{"formula": "BaScTe3", "sg": "C2/m", "case": "(110) surface, 11.0 Å film", "xc": "WC", "ionization energy [eV]": 3.94}
{"formula": "LaCN2F", "sg": "#63", "case": "(100) face, 7.7 Å thin film", "xc": "GGA-PBEsol", "ionization energy [eV]": 5.16}
{"formula": "CdCaBaAs2", "sg": "#36", "case": "(010) face, 8.8 Å thin film", "xc": "r²SCAN", "ionization energy [eV]": 2.50}
{"formula": "HgMgS2", "sg": "#8", "case": "(010) face, 7.6 Å thin film", "xc": "HISS", "ionization energy [eV]": 6.88}
{"formula": "GaIn2P2Sb", "sg": "#44", "case": "(010) face, 18.8 Å thin film", "xc": "r²SCAN", "ionization energy [eV]": 4.78}
{"formula": "Bi2Se3", "sg": "#167", "case": "(0001) face, 6.5 Å thin film", "xc": "GGA-PBEsol", "ionization energy [eV]": 4.87}
{"formula": "HgP2", "sg": "Pna21", "case": "(100) surface, 14.7 Å film", "xc": "HISS", "ionization energy [eV]": 5.34}
{"formula": "SnCd2S2Se", "sg": "#156", "case": "(11-20) face, 9.9 Å thin film", "xc": "r²SCAN", "ionization energy [eV]": 4.78}
{"formula": "CuYSrSe3", "sg": "#11", "case": "(010) face, 8.1 Å thin film", "xc": "mTASK", "ionization energy [eV]": 4.56}
{"formula": "SnRhTe", "sg": "#14", "case": "(100) face, 11.8 Å thin film", "xc": "HISS+SOC", "ionization energy [eV]": 5.23}
{"formula": "CoNbP", "sg": "#62", "case": "(010) face, 7.1 Å thin film", "xc": "r²SCAN+rVV10", "ionization energy [eV]": 4.47}
{"formula": "Sn3K2Te5", "sg": "#12", "case": "(010) face, 9.0 Å thin film", "xc": "r²SCAN", "ionization energy [eV]": 4.61}
{"formula": "SnCd2GeAs4", "sg": "#82", "case": "(100) face, 15.1 Å thin film", "xc": "r²SCAN+rVV10", "ionization energy [eV]": 4.93}
{"formula": "SrCoSeO6", "sg": "P312", "case": "(11-20) surface, 9.7 Å film", "xc": "r²SCAN", "ionization energy [eV]": 6.76}
{"formula": "AgLuTe2", "sg": "#113", "case": "(001) face, 9.2 Å thin film", "xc": "r²SCAN", "ionization energy [eV]": 5.54}
{"formula": "CuScBaSe3", "sg": "#11", "case": "(010) face, 6.0 Å thin film", "xc": "AM05", "ionization energy [eV]": 4.21}